Calculated properties

At the r2SCAN meta-GGA level, thomsenolite (NaCaAlF6·H2O) shows a r2SCAN Eg w/o SOC of 7.77 eV.
According to r2SCAN meta-GGA, VPt2Zn (P4/mmm, No. 123) has an elastic modulus c11 of 382 GPa, an elastic modulus c12 of 81.3 GPa, an elastic modulus c13 of 155 GPa, an elastic modulus c33 of 300 GPa, an elastic modulus c44 of 112 GPa and an elastic modulus c66 of 74.9 GPa.